Calculated properties

r²SCAN ΔSCF run on m-phase HfO2(001) contacted on both sides by Ti3AlC(001), Ti atom (bonded to 1 C at 2.23 Å, 1 N at 2.23 Å, 3 Al at 2.68 to 2.94 Å and 1 Hf at 3.20 Å; bonded to the added N; in the electrode's outer plane) at N on O's site (1.7 Å into the monoclinic HfO2(001) from the electrode's outer plane) in a stack (remark: atoms' shifts narrowly missed their lab check; one small model of the interface; atoms move off their sites; the stack's own moments are left out) finished: Ti 2p3/2 XPS peak position in binding energy (E_F = 0, calibrated to one measured peak) = 454.53 eV, Ti 2p XPS chemical shift from the mean line of the electrode interior in the defect-free stack = 0.35 eV
ωB97X-D3(BJ) run on product complex (PC) for the ligand exchange Ti(CH3)3I(g) + Al(CH3)3(g) → Ti(CH3)4(g) + Al(CH3)2I(g), spin-zero state finished: ΔS(298 K, 1 bar) relative to separated reactants = -204.7 J/(mol K), Ti–Al distance for the extra bond between the two reactants = 2.77 Å, Ti-Al Mayer bond order (extra bond between the reactants) = 0.19, Ti–C distance for the extra bond between the two reactants = 2.82 Å, Ti-C Mayer bond order (extra bond between the reactants) = 0.18, q_Hirshfeld (first reactant fragment) = 0.00 e
LAK on r²SCAN geometries run on a-InGaZnO (In:Ga:Zn = 1:3:6), H atom (neighbours Ga at 1.64 Å (which has 3 O), In at 2.06 Å (5 O); nearest O at 2.52 and 2.70 Å) at an O vacancy with one H 2.8 Å away (charge 0; as H on metal; the missing O was bonded to 2 In, 1 Ga and 1 Zn; the metals nearest to the vacant site are In at 1.2 Å, Zn at 1.9 Å, Ga at 2.5 Å, In at 3.2 Å and Zn at 3.4 Å) (remark: not checked against measurements; a learned potential made the glass; it may ionize in a larger cell; this form is never the stable one in HSE06) finished: isotropic hyperfine constant A_iso of ¹H = 21.2 MHz, smallest-magnitude eigenvalue of the ¹H hyperfine matrix = 19.8 MHz, principal value of A(¹H) with the second-largest magnitude = 20.0 MHz, largest-magnitude principal value of the ¹H hyperfine tensor = 23.8 MHz
r²SCAN run on titanium (P63/mmc, #194), Zn replacing Ti at the peak of the γ-surface path for a 1/3[-12-10] displacement on (10-10) (remark: this method probably overstates the magnetism) finished: distance between zinc and its closest atom, for Zn on the site nearest the fault plane = 2.709 Å, distance between Zn and its closest neighboring atom, far from the fault = 2.833 Å
HSE06 run on hexagonal lanthanum sesquioxide, pair made of an Y-on-La substitution and a Zr-on-La substitution, charge 0, spin 1/2, about Cs symmetry, nucleus: O with 1 Zr at 2.12 Å, 1 Y at 2.25 Å and 2 La at 2.43 Å, 2.12 Å from the atom with the most spin (remark: this charge is never the stable one) finished: atomic p spin population ρ_p (PAW sphere) = 0.018 electrons
r²SCAN+rVV10 run on parallel-stacked WGe2N4 bilayer on the sliding path from AbBcBbA BcCaCcB to AbBcBbA CaAbAaC stacking, atomic planes listed from the bottom, A/B/C for anions and a/b/c for cations finished: lattice constant a (taken from the isolated layer and kept fixed) = 2.997 Å
HSE06 run on aluminium nitride, pair made of a Be-on-Al substitution and H at an interstitial site, ground-state structure at each charge state q (remark: the pair may not be bound; not checked against measurements) finished: (0/-2) charge transition level above the VBM at -1.5% hydrostatic volume change = 4.422 eV, (0/-2) charge transition level above the VBM at +1.5% hydrostatic volume change = 4.408 eV, CTL (0/-2) referenced to the valence band edge, -2% in-plane biaxial strain on (001) = 4.657 eV, CTL (0/-2) referenced to the valence band edge, +2% in-plane biaxial strain on (001) = 4.147 eV, CTL (0/-2) from the valence band edge at -1% strain, [100] uniaxial loading, most favourable orientation = 4.464 eV, CTL (0/-2) from the valence band edge at +1% strain, [100] uniaxial loading, most favourable orientation = 4.366 eV
LAK on r²SCAN geometries run on amorphous InZnO_x (In/Zn = 1/2), Zn atom (bonded to 4 O; 2.54 Å from the defect) at interstitial H (charge -1; as a hydroxyl; nearest metals Zn at 2.2 Å, Zn at 2.4 Å, Zn at 2.5 Å, In at 2.7 Å and In at 2.7 Å) (remark: such values missed their lab check; a learned potential made the glass; metals trap two of the electrons, and in HSE06 such forms are almost never as stable as charge +1; includes a lasting rearrangement of the glass) finished: ⁶⁷Zn C_Q = 17.8 MHz
HSE06 run on m-hafnium(IV) oxide, pair made of a Ba-on-Hf substitution and a W-on-Hf substitution, charge +1, spin 1/2, about C1 symmetry, nucleus: Ba with 8 O at 2.41 to 3.27 Å, part of the defect, 4.43 Å from the atom with the most spin (remark: a lower, rearranged state exists; the isotropic part lacks core polarization) finished: isotropic ¹³⁷Ba hyperfine coupling a = 80.1 MHz, anisotropic ¹³⁷Ba hyperfine parameter b (A∥ = a + 2b) = 26.2 MHz
r²SCAN+rVV10//rev-vdW-DF2 run on AlH2(2,4-pentanedionate) on RuAl(110) with Al/Ru termination, acac: acetylacetonate (remark: the same calculation in rev-vdW-DF2 missed its lab check; the slab's lower magnetic state isn't used) finished: binding energy to the surface (negative if bound) = -4.24 eV, formation energy relative to Al(s), CH4(g), H2O(g) and H2(g) = 0.68 eV
rev-vdW-DF2 run on reaction WH2Cp2(g) + 20 O3(g) → W(s) + 10 CO2(g) + 6 H2(g) + 20 O2(g) (remark: this method missed its lab check, putting depositions too far uphill) finished: ΔE_elec of reaction = -67.10 eV, reaction Gibbs energy at 200 °C with all gaseous species at partial pressures of 1 bar = -77.39 eV, reaction Gibbs energy at 300 °C with all gaseous species at partial pressures of 1 bar = -79.44 eV, reaction Gibbs energy at 400 °C with all gaseous species at partial pressures of 1 bar = -81.45 eV
r²SCAN-D4//ωB97X-D3(BJ) run on reactant adduct in the vapor-phase ligand-exchange step TiH2F2 + BH3 → TiH3F + BH2F, spin-zero state (remark: not checked against measurements) finished: H(298 K) − ΣH(free reactants, 298 K) = -225.9 kJ/mol